Q: What does DFT-r2SCAN give for the P_In defect in bixbyite In₂O₃ [Ia3̄, cubic] (charge +2, on the In site with 6 O at 2.13 to 2.23 Å) (remark: such values missed their lab check, which had only other elements)?
A: The In 3d ΔBE (initial state, defective minus perfect crystal, 2-atom average at 3.4 Å from the defect center) is 0.54 eV, the In 3d ΔBE (initial state, defective minus perfect crystal, 2-atom average at 3.5 Å from the defect center) is 0.83 eV, the In 3d ΔBE (initial state, defective minus perfect crystal, 2-atom average at 3.6 Å from the defect center) is 0.72 eV, the average initial-state In 3d core-level shift (CLS, binding-energy scale) from pristine bulk for 2 atoms in the shell 3.7 Å from the defect center, lower in value of the shell's 2 environments is 0.68 eV, the initial-state In 3d core-level binding energy shift relative to the pristine crystal for an atom 3.7 Å from the defect center (higher value of 2 inequivalent site types at that distance) is 0.80 eV and the In 3d ΔBE (initial state, defective minus perfect crystal, 2-atom average at 3.8 Å from the defect center) is 1.00 eV.

Q: What does DFT-r2SCAN give for interstitial In in zinc-blende InP [F-43m] (charge +1) (remark: such values missed their lab check, which had only other elements; one k-point can split like atoms by about 0.3 eV)?
A: The In 3d binding energy shift relative to defect-free bulk in the initial-state approximation (single atom 0.0 Å from the defect centre) is -0.40 eV, the P 2p ΔBE (initial state, defective minus perfect crystal, 4-atom average at 2.7 Å from the defect center) is 0.46 eV, the In 3d ΔBE (initial state, defective minus perfect crystal, 6-atom average at 3.1 Å from the defect center) is 0.52 eV and the P 2p ΔBE (initial state, defective minus perfect crystal, 5-atom average at 4.9 Å from the defect center) is 0.28 eV.